First-principles data

We ran SCAN on WPd [No. 129] and found that its density of electronic states g(E) within roughly 0.2 eV on either side of the Fermi level is 0.993 states/eV per atom and its avg. Fermi velocity vF is 2.943 10⁵ m/s. When Be3HgS4 [No. 215] is calculated with DFT-PBEsol (remark: without LO-TO splitting), the highest Γ-point phonon frequency is 556 cm-1. We ran DFT-PBEsol on MoPO4 [No. 63] (at a pressure of 15 GPa) (remark: not the ground state) and found that its average volume per atom is 10.2 Å^3/atom. When Ti3Nb2C4 [No. 12] ((010)-plane biaxial strain: -3.6%, cell clamped out of plane) is calculated with DFT-r2SCAN, the nearest-neighbor distance averaged over all atoms is 2.072 angstrom, the minimum first-shell distance around Nb is 2.111 angstrom and the maximum distance from Nb to its first-shell neighbors is 2.156 angstrom. When a sheet of CdSn5O6 is calculated with r2SCAN+rVV10, the calculated electronic band gap is 1.73 eV. We ran rev-vdW-DF2 on ordered In0.75Ga0.25S [No. 8] (under biaxial strain of -2% in the (100) plane) and found that its hole effective mass (harmonic mean over directions) is 0.310 m₀, its energy difference ΔE with respect to the unstrained lattice is 6.480 meV/atom and its average in-plane stress (tensile positive) is -2.024 GPa. We ran DFT-r2SCAN on Cs2MgGeS4 [No. 121] and found that its average volume per atom is 29.1 Å^3/atom. When Pt8Sn [No. 139] (under biaxial strain of -1.6% in the (110) plane) is calculated with PET-OMat-S (machine-learned potential), the average volume per atom is 16.0 Å^3/atom.